DFT results

Compound; Space group; Functional; net magnetic moment μ [μB per atom]
TlAlSi2S6; I4/mcm; r2SCAN+rVV10; 0.00
Nb2Co2GaSb; R3m; r²SCAN; 0.00